Sc2GaCu3O6 (C2/m); PBEsol0 (remark: doubtful: it includes the strain energy of another functional's geometry); ScCuO2–GaCuO2 mixing energy (R-3m endmembers as reference): 27.41 meV atom⁻¹